Simulation summary

According to r2SCAN, Pb solute at the Σ5(310)[001] STGB in bcc Mo (Mo substitutional site, 2.1 Å off the boundary plane, 1 solute/0.78 nm²) (remark: this method missed its lab check) has a segregation energy relative to a substitutional site in bulk Mo (negative = favorable segregation) of -0.55 eV.